Calculated properties

crystal	symmetry	functional	result
NbInOCl4	C2	r2SCAN+rVV10	m_dh* 1.3 m_0; valence-band effective DOS at 300 K 3.6e+19 per cm³; splitting of the top two valence bands 1.50 eV
terlinguaite (Hg2OCl)	-	r2SCAN+rVV10	m_dh* 2.4 m_0; valence-band effective DOS at 300 K 9.5e+19 per cm³; splitting of the top two valence bands 0.14 eV
MgIBr	P2_1/m	r2SCAN+rVV10	m_dh* 2.5 m_0; valence-band effective DOS at 300 K 9.9e+19 per cm³; splitting of the top two valence bands 0.20 eV
lead(II) oxide (PbO)	Cmcm	r2SCAN+rVV10	m_dh* 1.5 m_0; valence-band effective DOS at 300 K 4.4e+19 per cm³; splitting of the top two valence bands 1.08 eV
Au4BrCl3	Cmm2	r2SCAN+rVV10	m_dh* 1.2 m_0; valence-band effective DOS at 300 K 3.4e+19 per cm³; splitting of the top two valence bands 0.07 eV
SnS2O6F2	P2_1/c	r2SCAN+rVV10	m_dh* 2.4 m_0; valence-band effective DOS at 300 K 9.5e+19 per cm³; splitting of the top two valence bands 0.00 eV
IrRhCl6	C2	r2SCAN+rVV10	m_dh* 3.1 m_0; valence-band effective DOS at 300 K 1.4e+20 per cm³; splitting of the top two valence bands 0.09 eV
FeSi2O6	C2/c	r2SCAN+U+rVV10	m_dh* 6.7 m_0; valence-band effective DOS at 300 K 4.4e+20 per cm³; spacing between the uppermost valence band and the next one of like spin 0.00 eV
C12H8CdN8S2	P-1	r2SCAN+rVV10	m_dh* 3.3 m_0; valence-band effective DOS at 300 K 1.5e+20 per cm³; splitting of the top two valence bands 0.19 eV
niobium oxide dibromide (NbOBr2)	C2	r2SCAN+rVV10	m_dh* 14 m_0; valence-band effective DOS at 300 K 1.4e+21 per cm³; splitting of the top two valence bands 1.16 eV
Ni2CuBr6	P-1	r2SCAN+U+rVV10	m_dh* 2.3 m_0; valence-band effective DOS at 300 K 8.9e+19 per cm³; spacing between the uppermost valence band and the next one of like spin 0.05 eV
SnMgF4	C2	r2SCAN+rVV10	m_dh* 3.1 m_0; valence-band effective DOS at 300 K 1.3e+20 per cm³; splitting of the top two valence bands 1.34 eV
C36H24N6O8S4Zn2	P-1	r2SCAN+rVV10	m_dh* 8.5 m_0; valence-band effective DOS at 300 K 6.2e+20 per cm³; splitting of the top two valence bands 0.01 eV
YLaBr6	C2/m	r2SCAN+rVV10	m_dh* 4.8 m_0; valence-band effective DOS at 300 K 2.6e+20 per cm³; splitting of the top two valence bands 0.00 eV
YO(NO3)	Aem2	r2SCAN+rVV10	m_dh* 5.0 m_0; valence-band effective DOS at 300 K 2.8e+20 per cm³; splitting of the top two valence bands 0.14 eV
beta-silver iodate	-	r2SCAN+rVV10	m_dh* 7.0 m_0; valence-band effective DOS at 300 K 4.6e+20 per cm³; splitting of the top two valence bands 0.00 eV
Sb2OSeS	C2/m	r2SCAN+rVV10	m_dh* 2.5 m_0; valence-band effective DOS at 300 K 1e+20 per cm³; splitting of the top two valence bands 0.02 eV
TlNF	P2_1/c	r2SCAN+rVV10	m_dh* 12 m_0; valence-band effective DOS at 300 K 1e+21 per cm³; splitting of the top two valence bands 0.00 eV
Ag(C8H6ON4S)(PF6)	Cm	r2SCAN+rVV10	m_dh* 2.3 m_0; valence-band effective DOS at 300 K 8.7e+19 per cm³; splitting of the top two valence bands 1.02 eV
monoclinic indium monoselenide	C2/m	r2SCAN+rVV10	m_dh* 0.67 m_0; valence-band effective DOS at 300 K 1.4e+19 per cm³; splitting of the top two valence bands 0.88 eV
stannous sulfate (SnSO4)	P2_1/c	DFT (r2SCAN)	m_dh* 8.4 m_0; valence-band effective DOS at 300 K 6.1e+20 per cm³; splitting of the top two valence bands 0.00 eV
calcium selenite (CaSeO3)	P2_1/c	r2SCAN+rVV10	m_dh* 2.1 m_0; valence-band effective DOS at 300 K 7.5e+19 per cm³; splitting of the top two valence bands 0.28 eV
SbAsSe3	Pnma	r2SCAN+rVV10	m_dh* 2.1 m_0; valence-band effective DOS at 300 K 7.7e+19 per cm³; splitting of the top two valence bands 0.00 eV
GeTaF7	P2_1/m	r2SCAN+rVV10	m_dh* 11 m_0; valence-band effective DOS at 300 K 8.9e+20 per cm³; splitting of the top two valence bands 0.00 eV